DFT results

We ran HSE06 on a (11-20) film of CaLa2Ir (about 8 Å thick (on the ordered crystal's own axes)) and found that its density of states within about 0.2 eV of the Fermi level is 0.850 states/eV per atom.
When Ta₃Nb₂Au (P4/mmm, #123) is calculated with r²SCAN+SOC, the density of states within about 0.2 eV of the Fermi level is 0.908 states/eV per atom.
When LuAu₄(1 0 0) surface (I4/m, #87) (d_slab = 9.9 Å) is calculated with PBEsol, the density of states within about 0.2 eV of the Fermi level is 0.370 states/eV per atom.
When the (110) surface of MoPt2 (Immm) (11.3 Å film) is calculated with PBEsol, the density of states within about 0.2 eV of the Fermi level is 0.803 states/eV per atom.